First-principles data

We ran DFT-HSE06 on a (100)-oriented surface of Ge2C [#119] (3.5 Å thick film) and found that its density of states within about 0.2 eV of the Fermi level is 0.214 states/eV per atom.